DFT results

We ran DFT (LDA) on SrCd2Ge2 (space group #139) and found that its density of states within about 0.2 eV of the Fermi level is 0.393 states/eV per atom. When TaMoW2 (space group #225) (in the TaNbW2 lattice) is calculated with DFT (r2SCAN), the density of states within about 0.2 eV of the Fermi level is 0.396 states/eV per atom. We ran hybrid DFT (HSE06) on YRu2GeAs (space group I4mm) and found that its density of states within about 0.2 eV of the Fermi level is 0.280 states/eV per atom, its shear modulus (Hill average) is 86.53 GPa, its Young's modulus (Hill average) is 219.3 GPa, its elastic constant C11 is 285.2 GPa, its elastic constant C12 is 107.8 GPa and its elastic constant C13 is 94.53 GPa. We ran DFT (r2SCAN) on NbRu (space group #65) and found that its density of states within about 0.2 eV of the Fermi level is 0.969 states/eV per atom, its mean Fermi velocity is 4.289 10⁵ m/s, its Drude plasma energy (mean over directions) is 6.101 eV and its resistivity times mean free path, ρλ (mean over directions) is 6.765 10⁻¹⁶ Ω m². We ran DFT (LDA) on V6CN2 (space group #162) (in the Ta6CN2 lattice) and found that its density of states within about 0.2 eV of the Fermi level is 0.776 states/eV per atom. We ran hybrid DFT (HSE06) on Sc2RuAl (space group #123) (at 1.5 GPa) and found that its density of states within about 0.2 eV of the Fermi level is 0.285 states/eV per atom and its mean Fermi velocity is 6.286 10⁵ m/s. We ran r2SCAN+rVV10 on Zr2NbTaN4 (space group #25) and found that its density of states within about 0.2 eV of the Fermi level is 0.405 states/eV per atom. We ran DFT-PBEsol on SrPt5 (space group P6/mmm) (-1.2% biaxial strain in the (10-10) plane) and found that its density of states within about 0.2 eV of the Fermi level is 0.580 states/eV per atom, its energy relative to the unstrained cell is 5.435 meV/atom and its mean in-plane stress, positive in tension is -4.101 GPa. We ran rev-vdW-DF2 on VW2 (space group #139) (+4.5% [001]/[110] shear strain) and found that its density of states within about 0.2 eV of the Fermi level is 0.466 states/eV per atom, its mean Fermi velocity is 6.748 10⁵ m/s, its energy relative to the unstrained cell is 9.567 meV/atom and its shear stress is 4.439 GPa. We ran DFT (LDA) on CdI2-type titanium ditelluride (+1.5% uniaxial strain parallel to [1-100]) and found that its density of states within about 0.2 eV of the Fermi level is 0.519 states/eV per atom, its mean Fermi velocity is 3.822 10⁵ m/s, its energy relative to the unstrained cell is 1.366 meV/atom and its uniaxial stress, positive in tension is 1.146 GPa. We ran hybrid DFT (HSE06) on V3Mo2 (space group #166) (at 3 GPa) and found that its density of states within about 0.2 eV of the Fermi level is 0.548 states/eV per atom. When CrB (space group Cmcm) (+2.25% shear strain between [001] and [010]) is calculated with AM05, the density of states within about 0.2 eV of the Fermi level is 0.670 states/eV per atom, the mean Fermi velocity is 3.386 10⁵ m/s, the energy relative to the unstrained cell is 3.027 meV/atom and the shear stress is 5.327 GPa.